First-principles data

PBEsol predicts that TiIrCuGa (F-43m) (remark: without LO-TO splitting) has a highest optical phonon frequency at Γ of 246 cm⁻¹.
r2SCAN predicts that CoSn2 (Fm-3m) has an a of 6.139 Å, a ρ_calc of 8.509 g/cm3, a mean distance to the closest neighbouring atom of 2.658 Å and an average nearest-neighbor distance around Sn (CN = 4) of 2.658 Å.
PET-OMat-S (machine-learned potential) gives Rb2TiBr4I2 (C2/m) an E_f of -1.5 eV/atom.
HSE06 gives Ca1 Ni1 O1 S1 (#36) (remark: doubtful: it relaxed to a cell whose proportions differ from the given one's by over 8%) a computed energy gap of 0.0 eV.
PET-OMAD-S (machine-learned potential) gives Al6 Cu2 Pt3 Rh1 (#107) (remark: doubtful: the cell and its end members may not have kept one structure) a ΔE_mix vs. P4/mmm Rh₂CuAl₃ and P4/mmm Pt₂CuAl₃ of 7.099 meV per atom.
HSE06 gives Cu3Au-type Ni₃Sn a lowest optical-branch frequency at the BZ center (negative for an imaginary mode) of 144.1 cm⁻¹.
PBEsol predicts that Ga1 Ti5 (#65) (ε_[001] = +3%, uniaxial) (remark: without LO-TO splitting) has a highest optical phonon frequency at Γ of 256 cm⁻¹.
HSE06 predicts that Ag4Al (Immm) (at 5 GPa) has an atomic volume of 16 A^3/atom.
r2SCAN predicts that Au2 Ca1 (#74) has a density of electronic states g(E) within roughly 0.2 eV on either side of the Fermi level of 0.295 states/eV per atom, an intraband plasma frequency ωp (isotropic average) of 5.349 eV and a direction-averaged ρλ of 15.69 10⁻¹⁶ Ω m².
BEEF-vdW predicts that Fe1 In4 Ru3 Sc4 (#44) (remark: doubtful: the gap is so narrow that the bands may be crossed or inverted) has a computed energy gap of 0.1 eV.
OFR2 predicts that Cu2 Si2 Zr1 (#139) has a computed energy gap of 0.0 eV.
HSE06 predicts that As1 Ta1 Y1 (#139) (under biaxial strain of +2.25% in the (001) plane, other dimensions fixed) (remark: without LO-TO splitting) has a highest optical phonon frequency at Γ of 206 cm⁻¹.
r2SCAN+SOC gives Cl4 Cs1 H2 K1 (#97) an atomic volume of 27 A^3/atom.
HSE06 gives K2GaCoO4 (Pm) a ρ_calc of 3.149 g/cm3, a mean distance to the closest neighbouring atom of 2.044 Å, an a of 5.500 Å, a lattice parameter b of 4.306 Å, a cell length c of 12.06 Å and a mean distance d_avg of the 4 nearest atoms from the Ga site of 1.879 Å.
r2SCAN gives In1 Ni3 Zn2 (#166) an atomic volume of 14 A^3/atom.
HSE06 gives N1 P5 Sr9 (#8) a ρ_calc of 3.459 g/cm3, a mean distance to the closest neighbouring atom of 2.896 Å, an a of 18.12 Å, a lattice parameter b of 4.574 Å, a cell length c of 11.22 Å and a conventional-cell β of 98.67 deg.
r2SCAN predicts that C1 Hf1 Mo1 N2 Zr1 (#63) has a ρ_calc of 9.727 g/cm3, a mean distance to the closest neighbouring atom of 2.213 Å, an a of 4.529 Å, a lattice parameter b of 13.57 Å, a cell length c of 4.507 Å and an average nearest-neighbor distance around Hf (CN = 6) of 2.243 Å.
PBEsol predicts that Al1 Cu2 Ga1 O4 (#58) has an E_f of -1.7 eV/atom.
r2SCAN+D3(BJ) predicts that Re3 S3 Se2 Te1 (#8) has an average nearest-neighbor distance around Re (CN = 6) of 2.489 Å.
DD-r2SCANH predicts that Pt2 S8 Se2 Sn3 (#156) has a computed minimum direct band gap of 2.152 eV.
r2SCAN gives GdSc3In2N6 (P3m1) an effective mass of electrons of 0.35 m_e.
HSE06 gives Cd1 In4 O8 Zn1 (#160) an a of 6.447 Å, a cell length c of 15.44 Å, a ρ_calc of 6.855 g/cm3, a mean distance to the closest neighbouring atom of 2.115 Å and an average nearest-neighbor distance around In (CN = 4) of 2.142 Å.
MGGAC predicts that As1 Ca1 Na1 O4 (#82) (remark: doubtful) has a reciprocal of the direction-averaged inverse hole effective mass of 9.149 m_e.
r2SCAN gives Au3 Si1 (#47) a computed energy gap of 0.0 eV.